First-principles data

GeSiS3 (P2_1/c) by DFT-HSE06 => calculated direct gap Eg^dir 3.10 eV, calculated fundamental gap including spin–orbit effects 3.08 eV
CuZn3O(PO4)2 (20-1) (C2/m) by DFT-r2SCAN => surface energy 0.79 J/m²
Gd3Bi2O8 (Cm) by DFT-r2SCAN => formation energy from the elements -2.60 eV atom⁻¹
zincblende cadmium sulfide (110) (F-43m) by HSE06, as a correction to r2SCAN+rVV10 => IP (HSE06, most stable facet) 6.63 eV, EA (HSE06) 4.44 eV [observed: CdS (P63mc): electron affinity 4.5 eV; CdS (phase not stated): ionisation energy 6.7 eV (single crystal, (110) face, 1x1 surface)]
Mg2OsCu3 (01-15) (R-3m) by DFT-r2SCAN => surface energy 1.61 J/m²
Ti5GeSi2 (I4/mcm) by DFT-r2SCAN => modulus of rigidity 90 GPa, Young's modulus E 223 GPa
ytterbium(II) chloride (Pbca) by DFT-r2SCAN => formation energy from the elements -2.62 eV atom⁻¹ [observed: formation enthalpy -191.1 kcal/mol (298 K)]
Y5Bi4Te (I4/m) by r2SCAN+rVV10 => total magnetic moment per atom 0.00 μB per atom
Ni2Ir (Cmcm) by DFT-PBEsol => formation energy from the elements 0.01 eV atom⁻¹
CaMgZn (Amm2) by DFT-r2SCAN => lowest energy change on exchanging the positions of two dissimilar atoms -0.10 eV
BaPd5Sn3 (Cmcm) by DFT-r2SCAN => atomic volume 21.7 A^3/atom
SrPbCl2F2 (P4mm) by HSEsol => calculated band-gap energy 5.08 eV
bismuth scandate (R3c) by r2SCANh => calculated band-gap energy 4.33 eV
Mn2GaO4 (Imma) by r2SCAN+U => modulus of rigidity 56 GPa, Young's modulus E 151 GPa
Ca2TiPt7P3 (116) (I-4m2) by the study of adsorption in HSE06 (starting from r2SCAN's structures) => HSE06 adsorption energy of CO -0.974 eV
Be15RuO16 (Cm) by DFT-r2SCAN => total magnetic moment per atom 0.00 μB per atom